Simulation summary

Ba2SrIn3Ge3H3 [R3] by MACE-MPA-0 (machine-learned potential) → energy of formation -0.44 eV per atom
NbHf2Te3SSe2 [Cm] by r²SCAN (remark: doubtful: it includes the strain energy of another functional's geometry) → energy of formation -1.09 eV per atom